Simulation summary

formula; system; functional; H local vibrational mode (LVM) frequency, lowest of three, host frozen [1/cm]; middle of the three vibrational frequencies of H (host atoms fixed) [1/cm]; ν_max(H) (highest of 3 modes, fixed host) [1/cm]
interstitial H atom beneath the Mo(110) surface; least tightly bound of 8 adsorbed H per cell (14.3 per nm²), incorporated at its most favorable site 2.15 to 4.3 Å into the slab, with the others kept on the surface; rev-vdW-DF2; 1034; 1483; 1507